DFT results

crystal	system	theory	remark	result
a Si dangling bond (backed by three O) with added OH near the interface of SiO2 on Si(001) (model 2)	2.6 Å into the amorphous SiO2 from interface 1	HISS	one site in one model; the site was built around H, so may be tight; a lower structure may be missing; its depth differs with its charge; not checked against measurements	energy of the passivation reaction with O2 and H2 molecules as atom reservoirs, Fermi level at the mid-gap of Si, exothermic < 0 -5.81 eV; passivation energy with H2O, releasing 1/2 H2 (negative if exothermic, Fermi level at Si midgap) -3.05 eV
Si dangling bond (backed by two C and one N) with added OH near the interface of nitrided SiO2 on 4H-SiC(11-20)	d = 0.7 Å into 4H-SiC from interface 2	HISS	one site in one model; the site was built around H, so may be tight; a lower structure may be missing; its depth differs with its charge; not checked against measurements	passivation reaction energy (negative if exothermic) exchanging atoms with O2 molecules and H2 molecules (Fermi level at mid-gap of 4H-SiC) -5.27 eV; passivation energy ΔE_pass with H2O as precursor and 1/2 H2 as by-product (negative = exothermic), E_F at midgap of 4H-SiC -2.51 eV